{"formula": "tungsten", "sg": "Im3̄m, #229", "case": "Ru solute atom at the (110) surface, Ru adsorbed on the terrace of unreconstructed stepped (5 4 1̄), with 11.6 Å terraces and step edges parallel to [11̄1], one adatom every 8.2 Å along the step direction", "xc": "PBEsol", "remark": "converged only to about 0.04 eV", "change in work function (Φ − Φ_clean) [eV]": -0.31}